## SnIr2U2 (P4/mbm), In substitutional on Sn, 25% In
PBEsol results
lattice constant a: 7.592 Å
unit-cell edge length c: 3.477 Å
average bond length at the dopant site (14 nearest neighbors): 3.236 Å
volumetric strain based on volume per atom: -0.056 %

## InZnZr2(100) surface (I4/mmm), 10.8 Å film
r2SCAN results
γ_surf: 1.51 J/m^2